Crystal & Symmetry & System & Functional & Remark & Result \\
\hline
low-density amorphous InGaZnO$_4$ (5.53 g/cm³) & - & Ga atom (bonded to 4 O; 3.81 Å from the defect) at interstitial H (charge +1; as a hydroxyl; nearest metals Zn at 2.5 Å, Ga at 2.5 Å, Zn at 2.5 Å, Ga at 2.7 Å and Zn at 3.0 Å) & HSE06 on r2SCAN geometries & such values missed their lab check; a learned potential made the glass & quadrupole coupling C_Q of ⁷¹Ga -12.3 MHz \\
amorphous In-Zn mixed oxide with a molar In-to-Zn ratio of 1:2 & - & In atom (bonded to 5 O; to 6 O without the defect; 2.52 Å from the defect) at interstitial H (charge +1; as a hydroxyl; nearest metals Zn at 2.5 Å, In at 2.5 Å, In at 2.7 Å, In at 2.7 Å and In at 2.8 Å) & r2SCAN & such values missed their lab check, which had only other elements; a learned potential made the glass & quadrupole coupling C_Q of ¹¹⁵In 145 MHz; field-gradient asymmetry η 0.60 \\
interface of fcc Rh(111) with overlying CsCl-type RhAl(110) & - & bottom-up, matched 10:5 in-plane cells, ≤ 2.4% lattice strain, aligned close-packed directions & PBEsol & the same calculation in r2SCAN missed its lab check; an idealized interface & work of adhesion (between the lower Rh and the upper RhAl) 4.12 J/m² \\
AbA-BcB-CaC-stacked MoSe$_2$/WSe$_2$/MoSe$_2$ heterotrilayer (bottom layer first) & - & registry given bottom first, anions in caps, strained to a shared lattice constant a & r2SCAN+rVV10 & not checked against measurements & lattice constant 3.303 Å; biaxial strain of the MoSe2 layer 0.01 %; biaxial strain of the WSe2 layer -0.02 %; interlayer binding energy (per interface) 21.53 meV/Å²; electrostatic potential step (vacuum above minus below) -96.2 mV; out-of-plane 2D polarization (positive upward) -0.852 pC/m \\
moly disilicide (MoSi$_2$) & I4/mmm & C11b, uniaxial tension along [001] superimposed on a constant 4 GPa hydrostatic pressure, remaining stresses relaxed, stress and strain zeroed at the hydrostatic state & r2SCAN & past the first instability in r2SCAN & stiffness of the softest long-wavelength acoustic wave (at 12.5% tensile strain) 79.3 GPa; stiffness of the softest long-wavelength acoustic wave (at 15% tensile strain) 52.7 GPa \\
amorphous In$_2$O$_3$ & - & O atom (bonded to 3 In at 2.09 to 2.15 Å) (the higher in coupling of 2 such), non-defective cell, melt-quench realization 2 & r2SCAN & such values missed their lab check; a learned potential made the glass & quadrupole coupling C_Q of ¹⁷O 4.57 MHz; field-gradient asymmetry η 0.27 \\
diamond cubic Si & Fd-3m & As on Si's site next to a vacancy of Si, charge 0, spin 1/2, about Cs symmetry, nucleus: As with 3 Si at 2.40 to 2.41 Å, part of the defect, 3.75 Å from the atom with the most spin & PBEsol on HSE06 geometries & - & quadrupole coupling eQVzz/h of ⁷⁵As -75.9 MHz; net spin on the atom (in its Voronoi cell) 0.013 electrons \\
aqueous-phase, H$_2$PO$_4$⁻-mediated Si–N hydrolysis of the SiN_x cluster model Si(OH)$_3$-NH$_2$ & - & 3 extra explicit H2O, [etchant] = 1 M, associative pathway & LC-ωPBE-D3(BJ)/SMD//B3LYP-D4 & this method missed its lab check; the change with temperature is unreliable; ωB97M-V's Si-N barriers are far below those from measured etch rates & log10 of the Eyring rate per bond in s⁻¹ (80 °C, 1 mol/L of etchant) 8.6; log10 of the Eyring rate per bond in s⁻¹ (160 °C, 1 mol/L of etchant) 7.6 \\
isolated Te⁰–La⁰ atom pair & - & for the lowest state found, signed by the polarity of the lanthanum end & scalar-relativistic r2SCAN & - & dipole moment (0.8 Å apart) -0.42 D; dipole moment (0.9 Å apart) 1.42 D; dipole moment (1 Å apart) 1.88 D; dipole moment (1.1 Å apart) 2.67 D; dipole moment (1.2 Å apart) 3.82 D; dipole moment (1.3 Å apart) 2.03 D \\
reaction Ta((CH3)3CN)(N(CH3)2)3* → Ta(N(CH3)2)3* + (CH3)3CN* on Al-terminated Al3Ta(110) & - & - & RPBE//rev-vdW-DF2 & - & energy of the transition state relative to the gas-phase reactant 1.91 eV \\
gallium(III) nitride (GaN) & - & nickel interstitial (Ni$_{i}$), total spin moment of 1 μB in the +1 charge state and 0 μB in the 0 charge state & HISS & this method missed its lab check & transition level above valence band (+1/0) 2.90 eV; transition level below conduction band (+1/0) 1.16 eV \\
Sc on Mo's site in free-standing monolayer 2H-MoS2 & - & - & dielectric-dependent range-separated hybrid r2SCAN & a further charge may be stable & highest stable charge 1 e; lowest stable charge -2 e \\